Simulation summary

* FeSb (Pmma): r2SCAN+rVV10 plasma frequency ω_p 4.18 eV, root-mean-square Fermi velocity 5.33 ×10⁵ m/s, ρ·λ 16.8 ×10⁻¹⁶ Ω m², minimum plasma frequency 3.43 eV, maximum plasma frequency 4.62 eV, ρ_0λ along the best axis 13.6 ×10⁻¹⁶ Ω m²
* ScTi2Al4 (I4/mmm): r²SCAN bulk modulus B_0 105 GPa